{"compound": "α-Al2O3", "space_group": "R-3c", "system": "Ge on Al's site next to a vacancy of O, net spin 0 μB at charge -1 and 1 μB at charge -2", "method": "HSE06 + one-dimensional multiphonon theory", "remark": "the carrier changes its orbital on the way; one vibration describes it poorly; such values missed their lab check badly, and real capture can be far faster", "direct multiphonon electron capture cross-section at 300 K, charge state -1 [cm²]": 2.2e-18, "direct multiphonon electron capture cross-section at 150 K, charge state -1 [cm²]": 1.9e-19, "direct multiphonon electron capture cross-section at 450 K, charge state -1 [cm²]": 6.7e-18, "direct multiphonon rate coefficient for electron capture at T = 300 K into the defect with initial charge q = -1 [cm³/s]": 4.1e-11, "activation energy of the electron capture cross-section near 300 K, charge state -1 [eV]": 0.08}